Simulation summary

| crystal | system | theory | remark | +4/+3 trap level above the In₀.₅Ga₀.₅As valence band edge [eV] |
|---|---|---|---|---|
| missing oxygen atom with 2 added hydrogen atoms near the interface of Al₂O₃ with the cation-terminated In₀.₅Ga₀.₅As(001) substrate | depth 0.1 Å in In₀.₅Ga₀.₅As from interface 1, upper cation-terminated In₀.₅Ga₀.₅As(001)/Al₂O₃ interface | hybrid DFT (HSE06) | one site in one model; a metastable level; the passivant doesn't stay bonded at the defect; this method missed its lab check | 0.23 |